First-principles data

Formula  Space group  Method  Centroid of the occupied molybdenum d states [eV]
WMoNi2P4  P-6m2  DFT-r2SCAN  -3.62